A neutral O vacancy (next to 1 B) in Ba2PbB6O12 (R-3) (42-atom cell) was studied in hybrid DFT (HSE06), where its mean radial shift ⟨Δr⟩ of the defect's first neighbours (negative if inward) equals -0.052 Å and its maximum change in position of a host atom equals 0.316 Å.
Within DFT (r2SCAN), V_Al^{×} in LiTaCoAl (#216) (32-site supercell) is found to have a mean radial shift ⟨Δr⟩ of the defect's first neighbours (negative if inward) of -0.039 Å and a maximum change in position of a host atom of 0.126 Å.
Within DFT (r2SCAN), a neutral Pd vacancy (11-fold site) in ScPd5S (P4/mmm) (28-atom cell) is found to have a mean radial shift ⟨Δr⟩ of the defect's first neighbours (negative if inward) of -0.026 Å and a maximum change in position of a host atom of 0.045 Å.
A neutral Na vacancy in KNaAl2Si2 (P4mm) (48-atom cell) was studied in DFT (r2SCAN) (remark: doubtful: the result may have an error that comes from the set-up or the analysis), where its mean radial shift ⟨Δr⟩ of the defect's first neighbours (negative if inward) equals -0.012 Å.
Within DFT (r2SCAN), V_P^{×} in Al5NP4 (#82) (30-site supercell) is found to have a mean radial shift ⟨Δr⟩ of the defect's first neighbours (negative if inward) of -0.168 Å and a maximum change in position of a host atom of 0.447 Å.
V_As^{×} in CaCo2As2 (#139) (25-site supercell) was studied in DFT (r2SCAN), where its mean radial shift ⟨Δr⟩ of the defect's first neighbours (negative if inward) equals -0.184 Å and its maximum change in position of a host atom equals 0.201 Å.
Within DFT (r2SCAN), Ni_Ag^{×} in Ni2AgAl3 (#123) (24-site supercell) is found to have a mean radial shift ⟨Δr⟩ of the defect's first neighbours (negative if inward) of -0.062 Å and a maximum change in position of a host atom of 0.098 Å.
Within DFT (r2SCAN), Vac_Zr^{×} (site 4 of 4) in Zr4VC2N3 (#44) (30-site supercell) is found to have a mean radial shift ⟨Δr⟩ of the defect's first neighbours (negative if inward) of 0.156 Å and a maximum change in position of a host atom of 0.212 Å.
V_S^{×} in HfTiS2Se2 (#12) (36-site supercell) was studied in r2SCAN+D3(BJ), where its mean radial shift ⟨Δr⟩ of the defect's first neighbours (negative if inward) equals 0.351 Å and its maximum change in position of a host atom equals 0.387 Å.
Within DFT (r2SCAN), V_Ca^{×} (next to 3 Ca, 1 La and 12 Pt) in Ca3LaPt8 (#1) (36-site supercell) is found to have a mean radial shift ⟨Δr⟩ of the defect's first neighbours (negative if inward) of -0.048 Å and a maximum change in position of a host atom of 0.427 Å.
Within DFT (r2SCAN), V_Ti^{×} in Ti2Si3 (#194) (40-site supercell) is found to have a mean radial shift ⟨Δr⟩ of the defect's first neighbours (negative if inward) of -0.116 Å and a maximum change in position of a host atom of 0.195 Å.
Within DFT (r2SCAN), Co_Mn^{×} in MnCoP6 (#12) (32-site supercell) is found to have a mean radial shift ⟨Δr⟩ of the defect's first neighbours (negative if inward) of -0.064 Å and a maximum change in position of a host atom of 0.079 Å.
Within DFT (r2SCAN), V_S^{×} (4-fold site) in Sc2HfS4 (#65) (28-site supercell) is found to have a mean radial shift ⟨Δr⟩ of the defect's first neighbours (negative if inward) of -0.024 Å and a maximum change in position of a host atom of 0.093 Å.
Br_Na^{×} (site 2 of 2) in CsNa2YBr6 (#146) (30-site supercell) was studied in hybrid DFT (HSE06), where its mean radial shift ⟨Δr⟩ of the defect's first neighbours (negative if inward) equals 0.095 Å and its maximum change in position of a host atom equals 1.068 Å.
Within DFT (r2SCAN), a neutral C-on-N antisite in Ta2CN (P-6m2) (32-atom cell) is found to have a mean radial shift ⟨Δr⟩ of the defect's first neighbours (negative if inward) of -0.010 Å and a maximum change in position of a host atom of 0.015 Å.
V_Pt^{×} in PtAl3 (#63) (32-site supercell) was studied in DFT (r2SCAN), where its mean radial shift ⟨Δr⟩ of the defect's first neighbours (negative if inward) equals -0.088 Å and its maximum change in position of a host atom equals 0.158 Å.
A neutral S vacancy (site 1 of 2) in Ge7S2SeTe4 (Cm) (42-atom cell) was studied in DFT-PBEsol, where its mean radial shift ⟨Δr⟩ of the defect's first neighbours (negative if inward) equals -0.095 Å and its maximum change in position of a host atom equals 0.334 Å.
Within r2SCAN+D3(BJ), V_Se^{×} in Sb2OSSe (#12) (30-site supercell) is found to have a mean radial shift ⟨Δr⟩ of the defect's first neighbours (negative if inward) of -0.208 Å and a maximum change in position of a host atom of 0.769 Å.
V_Se^{×} (site 2 of 2) in MgCd4S3Se2 (#1) (30-site supercell) was studied in DFT-PBEsol, where its mean radial shift ⟨Δr⟩ of the defect's first neighbours (negative if inward) equals -0.511 Å and its maximum change in position of a host atom equals 0.704 Å.
V_S^{×} (site 1 of 6) in HfTaSnS6 (#156) (36-site supercell) was studied in r2SCAN+D3(BJ), where its mean radial shift ⟨Δr⟩ of the defect's first neighbours (negative if inward) equals 0.000 Å and its maximum change in position of a host atom equals 0.024 Å.
C_Ge^{×} (site 3 of 3) in Si6CGe5 (#1) (36-site supercell) was studied in DFT (r2SCAN), where its mean radial shift ⟨Δr⟩ of the defect's first neighbours (negative if inward) equals -0.343 Å and its maximum change in position of a host atom equals 0.365 Å.
Al_Ti^{×} in Ti2AlC (#166) (28-site supercell) was studied in DFT (r2SCAN), where its mean radial shift ⟨Δr⟩ of the defect's first neighbours (negative if inward) equals 0.024 Å and its maximum change in position of a host atom equals 0.024 Å.
V_N^{×} (site 3 of 4) in Zr7TiN8 (#123) (32-site supercell) was studied in DFT (r2SCAN), where its mean radial shift ⟨Δr⟩ of the defect's first neighbours (negative if inward) equals 0.051 Å and its maximum change in position of a host atom equals 0.108 Å.
Within hybrid DFT (HSE06), V_Nb^{×} in Li5NbO5 (#15) (44-site supercell) (remark: doubtful: the result may have an error that comes from the set-up or the analysis) is found to have a mean radial shift ⟨Δr⟩ of the defect's first neighbours (negative if inward) of -0.229 Å.